First-principles data

At the r2SCAN+DMFT at 600 K with a fixed double counting, paramagnetic, with an assumed rate for phonons level, TiMn20Si7 (R-3) (double counting: fixed, bands: r2scan, kelvin: 600) (remark: with mostly assumed scattering) shows a resistivity at 600 K by DMFT of 84 μΩ cm. According to r2SCAN+DMFT at 600 K with a fixed double counting, paramagnetic, with an assumed rate for phonons, CaMnB4 (P4/mmm) has a resistivity at 600 K by DMFT of 142 μΩ cm and a paramagnet's Seebeck coefficient at 600 K by DMFT of 11 μV/K.